DFT results

Bi₃InS₆ [Cmc2₁]; r2SCAN+rVV10; electrons per atom (filled shells, S 3p) 4.7; band centre from the valence band top (filled shells, S 3p) -2.00 eV
Ta₂VGa₂ [P4/mbm]; r2SCAN meta-GGA; states at the Fermi level 0.38 per eV per atom
Cs₄PuF₇ [C2/m]; r2SCAN meta-GGA; magnetisation 0.18 T
InRuF₆ [R-3]; r2SCAN meta-GGA; electron mass (along c) 33 m_e
Ba₅PuN₄H₂ [Amm2]; r2SCAN meta-GGA; electron mass (along b) 1.8 m_e; electron mass (along c) 2.7 m_e; electron mass (along a) 3.0 m_e
LaRh₅SbP₂ [P4/mmm]; r2SCAN meta-GGA; interband ε2 (0.5 eV) 26; interband ε2 (0.75 eV) 48; interband ε2 (1 eV) 36; interband ε2 (1.25 eV) 25; interband ε2 (1.5 eV) 15; interband ε2 (2 eV) 18
LaRhPtSn₂ [P4/nmm]; r2SCAN meta-GGA; mean Bader charge (La) 1.64 e; mean Bader charge (Rh) -0.83 e; mean Bader charge (Pt) -1.55 e; mean Bader charge (Sn) 0.37 e
Sc₂HfP [Cmcm]; r2SCAN meta-GGA; interband ε2 (3 eV) 11; interband ε2 (5 eV) 8.5